Calculated properties

1. Yb$_{2}$NbAsO$_{8}$ [I-4m2]: MACE-MPA-0 (machine-learned potential) formation energy -2.32 eV atom⁻¹
2. (0001)-oriented VRh$_{3}$ surface [P6$_{3}$/mmc], thickness t = 6.4 Å: HSE06 E$_{vac}$ − E$_{F}$ 4.91 eV
3. Mn$_{3}$Co$_{2}$ [C2/c]: optPBE-vdW (remark: doubtful: it includes the strain energy of another functional's geometry) formation energy 0.01 eV atom⁻¹
4. Cs$_{2}$Ga$_{3}$ [Fmmm], neutral F at an interstitial site, 30 atoms/cell: HSE06 computed widest gap in the density of states around E$_{F}$ 0.412 eV, computed HOMO-LUMO gap 0.000 eV
5. MgPt$_{4}$Zn$_{2}$Ge [P4/mmm], substitutional Ni on the Zn site (next to 4 Ge and 8 Pt), 25% Ni doping: SCAN average DOS within approximately ±0.4 eV of the Fermi level 0.320 states/eV per atom, spin polarization ratio near the Fermi energy -25.74 %, net spin magnetization integrated over the cell 1.038 Bohr magnetons, largest local magnetic moment (spin contribution) 0.830 Bohr magnetons
6. cubic Hf$_{3}$N$_{4}$, neutral H at an interstitial site, 28-atom supercell, N-rich conditions: PBEsol defect formation energy 2.08 eV
7. (10-10)-oriented HfZr$_{2}$ surface [P6/mmm], thickness t = 17.1 Å: rMS-RPBEl average DOS within approximately ±0.2 eV of the Fermi level 0.969 states/eV per atom
8. (010)-oriented Sc$_{2}$PtSn surface [P2$_{1}$/m], thickness t = 6.6 Å: r²SCAN surface formation energy 1.39 J m-2
9. (001)-oriented NaSO$_{2}$ surface [P2/c], thickness t = 11.5 Å: PBEsol nearest-neighbor distance averaged over all atoms 1.719 Å, vertical distance between the film's topmost and bottommost nuclei 10.16 Å, minimum nearest-neighbour distance 1.517 Å
10. Mg$_{4}$CuIn [C2/c], substitutional Zn on the Mg site (13-fold site), 1 in every 16 substituted: r²SCAN a-axis length 7.966 Å, lattice parameter b 12.44 Å, lattice constant c 5.225 Å, average of the 13 shortest interatomic distances from the doping site 3.094 Å, relative change in volume per atom -1.371 %
11. (110)-oriented YAl surface [Pm-3m], thickness t = 7.6 Å: PBEsol surface formation energy 1.31 J m-2
12. Nb$_{3}$S$_{4}$ [P6$_{3}$/m], substitutional Re on the Nb site, 1 in every 12 substituted: r²SCAN average DOS within approximately ±0.4 eV of the Fermi level 0.284 states/eV per atom